First-principles data

| Formula | Symmetry | Method | ΔE_f [eV atom⁻¹] |
|---|---|---|---|
| tetragonal MgAgCu | P4/nmm, no. 129 | DFT-r2SCAN | -0.07 |